DFT results

monoclinic GaTeI7 [Pc, #7] | r²SCAN+rVV10 | effective mass of electrons: 1.20 mₑ
cubic Sr2GdPaO6 [Fm-3m, #225] | DFT-r2SCAN | effective mass of electrons: 0.66 mₑ
rhombohedral In4Br7 [R-3m, #166] | r²SCAN+rVV10 | effective mass of electrons: 0.57 mₑ
monoclinic C7H5NO3S [P21/c, #14] | r²SCAN+rVV10 | effective mass of electrons: 13.00 mₑ